Compound & Case & Functional & Remark & Cadmium-111 principal hyperfine constant smallest in magnitude [MHz] & Intermediate-magnitude principal value of the ¹¹¹Cd hyperfine tensor [MHz] & Largest-magnitude principal value of the ¹¹¹Cd hyperfine tensor [MHz] \\
\hline
wurtzite gallium nitride & Cd dopant on a Ga site next to a Mg dopant on a Ga site, charge 0, spin 1, about Cs symmetry, nucleus: Cd with 4 N at 2.12 to 2.21 Å, part of the defect, 2.21 Å from the atom with the most spin & HSE06 & the isotropic part lacks core polarization & 419 & 459 & 506 \\